DFT results

Formula  Symmetry  Theory  C11 [GPa]  C12 [GPa]  C13 [GPa]  C22 [GPa]  C23 [GPa]  C33 [GPa]
Ag2Te2S5  Ima2  r2SCAN+rVV10  56.8  37.5  14.3  61.0  17.7  32.9